thallium monosulfide (TlS) [No. 166], relaxed using the r2SCAN functional
functional: r²SCAN with spin–orbit coupling + Boltzmann transport with a constant mean free path
remark: not checked against measurements; without dispersion, so weakly bound layers or chains may lie too far apart; its Fermi surface is small, so slight doping could change this greatly; it has a gap, or nearly one, in some functional, so may be no metal
transverse orbital magnetoresistance Δρ/ρ at Bλ = 100 T nm (averaged over three axes): 3.6 %
transverse orbital magnetoresistance Δρ/ρ at Bλ = 1000 T nm (averaged over three axes): 190 %
orbital Δρ/ρ (B ∥ I, three-axis average, Bℓ = 100 T nm): 0.78 %
orbital Δρ/ρ (B ∥ I, three-axis average, Bℓ = 1000 T nm): 11 %

amorphous In-Zn oxide (In:Zn = 1:5), Zn atom (bonded to 4 O at 1.93 to 2.02 Å), defect-free, quenched sample 2
functional: HSE06 on r²SCAN geometries
remark: such values missed their lab check; a learned potential made the glass
C_Q(⁶⁷Zn): -19.8 MHz

adsorbed MoOBr2 on Si-terminated tetragonal MoSi2(112)
functional: optB88-vdW//rev-vdW-DF2
remark: the same calculation in rev-vdW-DF2 missed its lab check; some starts fell apart, so it may be short-lived
adsorbate binding energy (negative = attractive): -4.18 eV
formation energy w.r.t. Mo(s) + HBr(g) + H2O(g) + H2(g): -3.55 eV

monoclinic P21/c Hf0.5Zr0.5O2 with 12.5% cation-site Lu doping and 3.12% of O sites vacant for charge compensation, no applied stress, one SQS realization with cell contents Hf14Zr14Lu4O62
functional: r²SCAN+rVV10
average Z*_Born(Lu): 3.81 e
average Z*_Born(Hf): 5.10 e
average Z*_Born(Zr): 5.17 e
average Z*_Born(O): -2.57 e

isolated Ru atom adsorbed on Rh(111) covered by two pseudomorphic Ir overlayers
functional: PBEsol
remark: functionals disagree on its spin; the added element's arrangement is assumed
shortest interatomic distance to Ir at the top of the lowest hopping barrier: 2.37 angstrom
z_TS − z_top(clean) for the lowest-barrier hop: 1.93 angstrom
q_Bader at the saddle point of the easiest hop: 0.27 e
absolute Hirshfeld spin moment of the adatom at the saddle point of the easiest hop: 1.71 μ_B

HfZrO4 [P-1], W on Zr's site, an ordered alloy
functional: r2SCAN
remark: the spin is unsure
unpaired electron number in the q = +2 state: 0.0
unpaired electron number in the q = +1 state: 1
unpaired electron number in the q = 0 state: 2
unpaired electron number in the q = -1 state: 1
W site-projected magnetic moment inside the PAW augmentation sphere, defect charge +1: 0.85 μ_B
W site-projected magnetic moment inside the PAW augmentation sphere, defect charge 0: 1.65 μ_B

Mo(110) slab with a p(2×1) array of O adatoms in threefold-coordinated hollows (½ monolayer), Cl atom (bonded to 3 Mo of the surface) of reacted Si(nPr)Cl3 (split into C3H7Cl2Si (on O) and Cl (on Mo)), adsorption density 0.89 nm⁻²
functional: RPBE ΔSCF on r²SCAN+rVV10 geometries
remark: not checked against measurements; other products may be lower
core-level Cl 2p3/2 binding-energy shift (relative to Cl bonded to Si in gaseous Si(nPr)Cl3, after adding the adsorbate-free surface's work function): -2.00 eV

Si–C bond cleavage in the SiC or SiCO cluster model Si(OH)3-CH2SiH3 by OH⁻ in aqueous solution, no further explicit waters, etchant at 1 mol/L, associative path
functional: ωB97M-V/C-PCM//B3LYP-D4
remark: this method missed its lab check; the change with temperature is unreliable; with so few waters the separated reactants lie too high, so the etchant seems too reactive
log10 of the reaction rate per bond in 1/s from the Eyring equation at 80 °C with 1 M etchant: 2.4

single Rh adatom at an A step (with a square microfacet) of Ir(111)
functional: transition-state theory on PBEsol with r²SCAN+rVV10's prefactor
remark: the same calculation in r2SCAN+rVV10 missed its lab check on barriers
Γ_hop per path for step descent at 25 °C: 89 s⁻¹
Γ_hop per path for step descent at 100 °C: 11000 s⁻¹
Γ_hop per path for step descent at 250 °C: 2.7e+06 s⁻¹
Γ_hop per path for step descent at 400 °C: 5.7e+07 s⁻¹

NH3(ads) on clean Nb(110), adsorbed as the whole molecule, 0.81 per square nanometre
functional: rev-vdW-DF2
shortest N(adsorbate)-Nb(surface) bond length: 2.35 angstrom

a-GaZnO (Ga:Zn = 1:5), Zn atom (bonded to 4 O; 3.92 Å from the defect) at an O vacancy holding one H (charge +1; as H on metal; the missing O was bonded to 1 Ga and 2 Zn; nearest metals Ga at 1.9 Å, Zn at 2.0 Å, Zn at 2.6 Å, Zn at 2.8 Å and Zn at 2.9 Å)
functional: LAK on r²SCAN geometries
remark: such values missed their lab check; a learned potential made the glass; includes a lasting rearrangement of the glass
C_Q(⁶⁷Zn): -9.7 MHz

layer of O adatoms on Si-terminated RhSi (011) (MnP-type, axes b < a < c), in-plane cell area 1.58 nm²
functional: rev-vdW-DF2
remark: the surface itself rearranges; at best metastable in rev-vdW-DF2; may be far too high, as forms that rebuild the surface were set aside
Φ(θ = 15.2 nm⁻²): 7.18 eV
q_Bader per adsorbate (average, 15.2 nm⁻²): -1.35 e